Simulation summary

compound & system & theory & result \\
\hline
gaseous [In(NMe2)]2 & - & PBE0-D3(BJ) & electric dipole moment 0.38 D; ε$_{HOMO}$ -4.99 eV; theoretical HOMO-LUMO energy gap 3.43 eV; ZPE 424.1 kJ/mol; standard molar entropy S°_m(298 K) 480 J/(mol K); strongest infrared absorption peak, harmonic wavenumber 2955 1/cm \\
isolated neutral Sr–Tl diatomic system & positive sign corresponds to δ+ on Tl, lowest electronic state obtained & scalar-relativistic r2SCAN & dipole moment at R = 0.35 Å -1.60 D; dipole moment at R = 0.4 Å -3.34 D; dipole moment at R = 0.45 Å -1.09 D; dipole moment at R = 0.5 Å -1.55 D; dipole moment at R = 0.6 Å -2.02 D; dipole moment at R = 0.7 Å -6.45 D \\
gaseous PMe2 & name: dimethylphosphorus & ωB97M-V without VV10//ωB97X-D3(BJ) & μ 1.42 D \\
gaseous HfCl2(OH)2 & - & PBE0-D3(BJ) & electric dipole moment 3.87 D; ε$_{HOMO}$ -8.97 eV; theoretical HOMO-LUMO energy gap 8.23 eV; ZPE 70.1 kJ/mol; standard molar entropy S°_m(298 K) 401 J/(mol K); strongest infrared absorption peak, harmonic wavenumber 4028 1/cm \\
gaseous La(NEt2)3 & - & PBE0-D3(BJ) & electric dipole moment 3.09 D; ε$_{HOMO}$ -5.12 eV; theoretical HOMO-LUMO energy gap 4.16 eV; ZPE 1078.9 kJ/mol; standard molar entropy S°_m(298 K) 685 J/(mol K); strongest infrared absorption peak, harmonic wavenumber 2919 1/cm \\
gaseous Al(C2H5)(CH3)2 & - & ωB97X-D3(BJ) & dipole moment μ 0.10 D \\
gaseous BBr3(OMe2) & - & PBE0-D3(BJ) & electric dipole moment 6.06 D; ε$_{HOMO}$ -7.35 eV; theoretical HOMO-LUMO energy gap 6.80 eV; ZPE 234.7 kJ/mol; standard molar entropy S°_m(298 K) 425 J/(mol K); strongest infrared absorption peak, harmonic wavenumber 695 1/cm \\
gaseous HfF4(OMe2) & name: (dimethyl ether)tetrafluorohafnium & ωB97M-V without VV10//ωB97X-D3(BJ) & μ 5.63 D \\
gaseous W(CH3O)Cl5 & - & ωB97X-D3(BJ) & dipole moment μ 4.07 D \\
gaseous HfCp2H2 & - & PBE0-D3(BJ) & electric dipole moment 2.24 D; ε$_{HOMO}$ -7.05 eV; theoretical HOMO-LUMO energy gap 5.65 eV; ZPE 477.1 kJ/mol; standard molar entropy S°_m(298 K) 424 J/(mol K); strongest infrared absorption peak, harmonic wavenumber 822 1/cm \\
isolated neutral Zn–Mo diatomic system & positive sign corresponds to δ+ on Mo, lowest electronic state obtained & scalar-relativistic r2SCAN & dipole moment at R = 0.7 Å 3.58 D; dipole moment at R = 0.8 Å 4.00 D; dipole moment at R = 0.9 Å 4.28 D; dipole moment at R = 1 Å 5.05 D; dipole moment at R = 1.1 Å 4.71 D; dipole moment at R = 1.2 Å 4.62 D \\
gaseous AlCl2(NEt2) & name: dichloro(diethylamido)aluminium & ωB97M-V without VV10//ωB97X-D3(BJ) & μ 2.44 D \\
gaseous ZnHCl & - & PBE0-D3(BJ) & electric dipole moment 1.76 D; ε$_{HOMO}$ -8.93 eV; theoretical HOMO-LUMO energy gap 8.27 eV; ZPE 20.2 kJ/mol; standard molar entropy S°_m(298 K) 244 J/(mol K); strongest infrared absorption peak, harmonic wavenumber 457 1/cm \\
gaseous CH3OC(CH3)O & - & ωB97X-D3(BJ) & dipole moment μ 1.90 D \\
gaseous MoHF3 & name: trifluorohydridomolybdenum & ωB97M-V without VV10//ωB97X-D3(BJ) & μ 0.54 D \\
gaseous P(OEt)3 & name: triethoxyphosphine & ωB97M-V without VV10//ωB97X-D3(BJ) & μ 1.51 D \\
isolated neutral Al–Xe diatomic system & positive sign corresponds to δ+ on Xe, lowest electronic state obtained & scalar-relativistic r2SCAN & dipole moment at R = 1.2 Å 4.84 D; dipole moment at R = 1.3 Å 4.81 D; dipole moment at R = 1.4 Å 4.88 D; dipole moment at R = 1.5 Å 4.99 D; dipole moment at R = 1.6 Å 5.10 D; dipole moment at R = 1.8 Å 5.15 D \\
isolated neutral Cd–Tl diatomic system & positive sign corresponds to δ+ on Tl, lowest electronic state obtained & scalar-relativistic r2SCAN & dipole moment at R = 0.4 Å 1.11 D; dipole moment at R = 0.45 Å -0.52 D; dipole moment at R = 0.5 Å -0.78 D; dipole moment at R = 0.6 Å 1.02 D; dipole moment at R = 0.7 Å 0.40 D; dipole moment at R = 0.8 Å 0.12 D \\
gaseous AlMe2 & - & PBE0-D3(BJ) & electric dipole moment 0.43 D; ε$_{HOMO}$ -4.98 eV; theoretical HOMO-LUMO energy gap 3.22 eV; ZPE 182.5 kJ/mol; standard molar entropy S°_m(298 K) 312 J/(mol K); strongest infrared absorption peak, harmonic wavenumber 738 1/cm \\
gaseous YH(OEt)2 & name: diethoxohydridoyttrium & ωB97M-V without VV10//ωB97X-D3(BJ) & μ 2.86 D \\
gaseous Zr(SiMe3)(NMe2)3 & - & PBE0-D3(BJ) & electric dipole moment 2.85 D; ε$_{HOMO}$ -5.48 eV; theoretical HOMO-LUMO energy gap 5.11 eV; ZPE 932.0 kJ/mol; standard molar entropy S°_m(298 K) 676 J/(mol K); strongest infrared absorption peak, harmonic wavenumber 2974 1/cm \\
gaseous AlH(iPr) & name: hydrido(isopropyl)aluminium & ωB97M-V without VV10//ωB97X-D3(BJ) & μ 0.86 D \\
gaseous MoCp2H & name: bis(cyclopentadienyl)hydridomolybdenum & ωB97M-V without VV10//ωB97X-D3(BJ) & μ 0.92 D \\
isolated neutral Na–Fe diatomic system & positive sign corresponds to δ+ on Fe, lowest electronic state obtained & scalar-relativistic r2SCAN & dipole moment at R = 0.45 Å 1.78 D; dipole moment at R = 0.5 Å 1.08 D; dipole moment at R = 0.6 Å -0.13 D; dipole moment at R = 0.7 Å -1.04 D; dipole moment at R = 0.8 Å -1.92 D; dipole moment at R = 0.9 Å -2.47 D \\
gaseous Zn(EtCp) & name: (ethylcyclopentadienyl)zinc & ωB97M-V without VV10//ωB97X-D3(BJ) & μ 0.43 D \\
gaseous MoO2(HCOO)Cl & - & ωB97X-D3(BJ) & dipole moment μ 3.50 D \\
gaseous ZnCl(NMe2) & name: chloro(dimethylamido)zinc & ωB97M-V without VV10//ωB97X-D3(BJ) & μ 2.14 D \\
gaseous Hf(cyclo[NSiH2NHSiH2])Cl3 & - & ωB97X-D3(BJ) & dipole moment μ 3.44 D \\
gaseous Ga(SMe)3 & name: tris(methanethiolato)gallium & ωB97M-V without VV10//ωB97X-D3(BJ) & μ 0.03 D \\
gaseous Hf(OSi(OH)(OSiH3)2)(CH3)2Cp & - & ωB97X-D3(BJ) & dipole moment μ 1.32 D \\
gaseous [Ag(Me-amd)]2 & Me-amd: N,N'-dimethylacetamidinato & PBE0-D3(BJ) & electric dipole moment 0.01 D; ε$_{HOMO}$ -5.21 eV; theoretical HOMO-LUMO energy gap 4.86 eV; ZPE 695.0 kJ/mol; standard molar entropy S°_m(298 K) 593 J/(mol K); strongest infrared absorption peak, harmonic wavenumber 1609 1/cm \\
gaseous Al(C9H21Si2)3 (C9H21Si2 has SMILES C[Si](C)(C)C=C[CH-][Si](C)(C)C) & from the crystal with space group P-1, 2 formula units per primitive cell & rev-vdW-DF2 & dipole moment μ 0.87 D; d$_{avg}$(Al–C) 1.976 angstrom \\